| Formula | Case | Functional | Remark | Result |
|---|---|---|---|---|
| reaction of H2SO4 with In(OH)2(H2O)–OIn(OH)2(H2O) (model compound for In2O3) that cleaves the In–O linkage in aqueous solution | 3 extra explicit H2O, [preassociated etchant] = 1 M, via initial coordination of the entering group to the metal | PBE0-D3(BJ)/SMD//B3LYP-D4 | this method missed its lab check; includes the metal's uptake of water; the metal may hold too few waters; forms with a further bridge, which can be much lower, were left out | relative free energy of the pre-cleavage intermediate carrying a new non-aqua ligand on the metal (25 °C, sum of isolated reactants set to zero) -140.6 kJ mol⁻¹; Gibbs free energy change ΔG on going from the separated reactants to the second TS (In–O scission) at 25 °C -83.1 kJ mol⁻¹ |
| oxidation of the Ge-Sn bond in the GeSn cluster model Ge(OH)3-SnH3 by aqueous peracetic acid | microsolvated by 3 additional H2O, c(etchant) = 1 mol/L, oxidation in multiple steps | LC-ωPBE-D3(BJ)/SMD//B3LYP-D4 | this method missed its lab check | Gibbs free energy change for forming the intermediate adduct from the separated reactants at 25 °C 38.6 kJ mol⁻¹; Gibbs energy of the second transition state relative to the separated reactants, Sn-O forms, Ge-Sn breaks, O-O breaks and 2 H transfers, 25 °C 118.2 kJ mol⁻¹ |
| aqueous cleavage of the In-O bond of In(OH)2(H2O)-OSn(OH)3 (a cluster model of an oxide of In, Ga, Zn or Sn, such as IGZO or ITO) by F⁻ | 3 additional explicit waters, etchant concentration 1 mol/L, via initial coordination of the entering group to the metal | ωB97M-V/C-PCM//B3LYP-D4 | this method missed its lab check; includes the metal's uptake of water; the metal may hold too few waters; forms with a further bridge, which can be much lower, were left out | relative free energy of the pre-cleavage intermediate carrying a new non-aqua ligand on the metal (25 °C, sum of isolated reactants set to zero) -130.9 kJ mol⁻¹ |
| aqueous cleavage of the Si-O bond of Si(CH3)2-O in the ring Si(CH3)2O(SiH2O)3 (a cluster model of a low-k organosilicate) by acid hydrolysis with H3O⁺ | explicit solvation by 3 further H2O, 1 mol dm⁻³ etchant, by an associative mechanism | ωB97M-V/SMD//B3LYP-D4 | this method missed its lab check; a structure keeps a stray imaginary mode; probably too high, as the hydronium must stay beside the bond | Gibbs free energy change for forming the intermediate adduct from the separated reactants at 25 °C 100.0 kJ mol⁻¹ |